Computed values

C2 Ti1 W1 (space group R3̄m, no. 166) by r2SCAN meta-GGA -> bulk modulus 324 GPa
La1 Ru1 Si3 (space group I4mm, no. 107) by r²SCAN+rVV10 -> bulk modulus 123 GPa
C2 Hf1 Nb1 (space group R3̄m, no. 166) by r2SCAN meta-GGA -> bulk modulus 280 GPa
Ag1 Cd1 Ga1 Te3 (space group I4̄2d, no. 122) by r²SCAN+rVV10 -> bulk modulus 47 GPa
Pr2(CN2)3 (space group C2/m) by r2SCAN meta-GGA -> bulk modulus 96 GPa
C4 Nb3 Ti1 (space group Cmmm, no. 65) by r2SCAN meta-GGA -> bulk modulus 301 GPa
half-Heusler LaPdBi by r²SCAN+rVV10 -> bulk modulus 80 GPa
Bi24 Cu1 Sb7 Te48 (space group Cm, no. 8) by r²SCAN+rVV10 -> bulk modulus 26 GPa
Ga4 S4 Si1 (space group Pa3̄, no. 205) by r2SCAN meta-GGA -> bulk modulus 46 GPa
tetradymite Bi₂Te₂S by r²SCAN+D4 -> bulk modulus 28 GPa
stage-2 lithiated graphite (LiC₁₂) by r²SCAN+D4 -> bulk modulus 162 GPa
cubic sodium selenoantimonate by r2SCAN meta-GGA -> bulk modulus 22 GPa
Ga15 Ru1 Si8 Te8 (space group C2, no. 5) by r²SCAN+rVV10 -> bulk modulus 60 GPa
Co2 Hf3 In3 (space group Cmcm, no. 63) by r2SCAN meta-GGA -> bulk modulus 95 GPa
Ti10Ga3Sb3 (space group P-62m) by r²SCAN+rVV10 -> bulk modulus 126 GPa
MnCoGa (space group P4/nmm) by r2SCAN meta-GGA -> bulk modulus 131 GPa
Hf₂AlN MAX phase by DFT (PBEsol) -> bulk modulus 165 GPa
Cd3 Hg1 S4 (space group P4̄3m, no. 215) by r²SCAN+rVV10 -> bulk modulus 63 GPa
Ge1 Hf2 Mn3 (space group P6₃/mmc, no. 194) by r2SCAN meta-GGA -> bulk modulus 98 GPa
MgNbFe4 (space group F-43m) by r2SCAN meta-GGA -> bulk modulus 144 GPa
mercuric sulfate (space group Pmn2₁, no. 31) by r2SCAN meta-GGA -> bulk modulus 71 GPa
Hf1 Rh3 Zr2 (space group Immm, no. 71) by r²SCAN+rVV10 -> bulk modulus 183 GPa
Ba2Ge (space group Pnma) by r²SCAN+rVV10 -> bulk modulus 25 GPa
Li1 Nb1 Ni1 O4 (space group P4₁22, no. 91) by r²SCAN+U -> bulk modulus 110 GPa
Dy1 Mg1 Rb1 Se3 (space group Cmcm, no. 63) by r²SCAN+rVV10 -> bulk modulus 27 GPa
Cu5 Pd4 (space group Immm, no. 71) by r2SCAN meta-GGA -> bulk modulus 173 GPa
CuPt-ordered GaAlAs₂ (space group R3m, no. 160) by DFT (PBEsol) -> bulk modulus 71 GPa
TiNb2O7 (space group P1) by r2SCAN meta-GGA -> bulk modulus 167 GPa
As1 In2 Te3 (space group Immm, no. 71) by r²SCAN+rVV10 -> bulk modulus 52 GPa
zirconium dialuminide (space group Fd3̄m, no. 227) by r2SCAN meta-GGA -> bulk modulus 122 GPa
Cu2 Si1 (space group Fm3̄m, no. 225) by r2SCAN meta-GGA -> bulk modulus 130 GPa
RbBiTe2 (space group R-3m) by r2SCAN meta-GGA -> bulk modulus 27 GPa